Simulation summary

A zinc atom occupying an aluminum lattice site in Mg2RhAl4Ge2 (C2/m) (1/16 substitution) was studied in BLYP, where its density of states within about 0.4 eV of the Fermi energy equals 0.212 states/eV per atom.

RuPtNi2 (P4/mmm) was studied in HISS, where its density of states within about 0.4 eV of the Fermi energy equals 0.553 states/eV per atom.

ordered Ba0.5Ca0.5IrO4 (C2) was studied in vdW-DF-C09, where its density of states within about 0.4 eV of the Fermi energy equals 0.607 states/eV per atom, its spin polarization near EF equals 38.72 % and its largest atomic spin magnetic moment equals 0.475 μ_B.

V3Pd5 (Cmmm) was studied in r2SCAN+D3(BJ) (remark: doubtful: the cells may be in different spin or electronic states, so their differences needn't come from the stated change), where its density of states within about 0.4 eV of the Fermi energy equals 1.038 states/eV per atom.

Within DFT (PBEsol), a copper atom occupying a cobalt lattice site in A15 V3Co (1/8 substitution) is found to have a density of states within about 0.4 eV of the Fermi energy of 1.104 states/eV per atom.

A silver atom occupying a rhodium lattice site in RhPdZnAl (P4mm) (1/8 substitution) was studied in DFT (PBEsol), where its density of states within about 0.4 eV of the Fermi energy equals 0.365 states/eV per atom.

A scandium atom occupying a calcium lattice site in CaLaCd2 (Fm-3m) (with 25% scandium) was studied in DFT-LDA, where its density of states within about 0.4 eV of the Fermi energy equals 0.783 states/eV per atom.

AuCuIn2Sn4 (P3m1) was studied in r2SCAN+SOC, where its density of states within about 0.4 eV of the Fermi energy equals 0.449 states/eV per atom.

Within HSE06 hybrid DFT, a gold atom occupying a nickel lattice site (next to 4 Ni and 8 Pt) in CrPt4Ni3 (C2/m) (1/12 substitution) is found to have a density of states within about 0.4 eV of the Fermi energy of 0.286 states/eV per atom, a spin polarization near EF of -12.45 %, a total spin moment per cell of 29.97 μ_B and a largest atomic spin magnetic moment of 3.174 μ_B.

MnCo2Si (P4/mmm) was studied in r2SCAN+rVV10, where its density of states within about 0.4 eV of the Fermi energy equals 0.310 states/eV per atom and its largest atomic spin magnetic moment equals 3.148 μ_B. Experimentally, MnCo2Si (L21, Fm-3m) has an ordered moment of 3.6 μB (for Mn).

Within DFT (PBEsol), Ti2MnFePt2Al2 (P-4m2) is found to have a density of states within about 0.4 eV of the Fermi energy of 0.420 states/eV per atom, a spin polarization near EF of 26.85 % and a largest atomic spin magnetic moment of 1.238 μ_B.

A cadmium atom occupying a silver lattice site in Ti2Pd3Ag (P4mm) (1/4 substitution) was studied in DFT-LDA, where its density of states within about 0.4 eV of the Fermi energy equals 0.598 states/eV per atom.

ordered Sn0.4Ge0.6 (Cm) was studied in r2SCAN meta-GGA, where its density of states within about 0.4 eV of the Fermi energy equals 0.072 states/eV per atom.

Ni2BiSbP2 (P21) was studied in HSE06 hybrid DFT, where its density of states within about 0.4 eV of the Fermi energy equals 0.251 states/eV per atom.

Within DFT (PBEsol), a neutral gallium-site vacancy in HfRuPdGa (I-4m2) (supercell of 32 atoms) is found to have a density of states within about 0.4 eV of the Fermi energy of 0.399 states/eV per atom.

Within DFT (PBEsol), the neutral carbon interstitial in W3Ge (Pm-3n) (supercell of 32 atoms) is found to have a density of states within about 0.4 eV of the Fermi energy of 0.479 states/eV per atom.

Within DFT-LDA, ScAg4 (I4/m) is found to have a density of states within about 0.4 eV of the Fermi energy of 0.353 states/eV per atom.

Within r2SCAN meta-GGA, Cu substituting for Mo in MoAl5 (P6322) (1 in 8) is found to have a density of states within about 0.4 eV of the Fermi energy of 0.223 states/eV per atom.

A neutral phosphorus-site vacancy (site 1 of 3) in Hf2Co12P7 (P-6) (supercell of 42 atoms) was studied in DFT-LDA, where its density of states within about 0.4 eV of the Fermi energy equals 0.814 states/eV per atom, its spin polarization near EF equals -17.18 %, its total spin moment per cell equals 12.05 μ_B and its largest atomic spin magnetic moment equals 0.971 μ_B.

Within vdW-DF, Ag substituting for Ni in Ni4CuIn (F-43m) (1 in 16) (remark: not the ground state; doubtful) is found to have a density of states within about 0.4 eV of the Fermi energy of 0.982 states/eV per atom.

Within HSE06 hybrid DFT, an indium atom occupying a gallium lattice site in GaAl5 (P-6m2) (1/4 substitution) is found to have a density of states within about 0.4 eV of the Fermi energy of 0.334 states/eV per atom.

A neutral Cu-on-Al antisite (next to 8 Cu and 4 Ni) in NiCu5Al2 (P4/mmm) (32-atom cell) was studied in r2SCAN+rVV10, where its density of states within about 0.4 eV of the Fermi energy equals 0.362 states/eV per atom.

Within DFT-LDA, LaIrSbO (P4/nmm) is found to have a density of states within about 0.4 eV of the Fermi energy of 0.380 states/eV per atom.

A chlorine atom occupying an oxygen lattice site (site 2 of 6) in NbTi3O8 (Pmm2) (1/16 substitution) was studied in DFT-LDA, where its density of states within about 0.4 eV of the Fermi energy equals 0.415 states/eV per atom.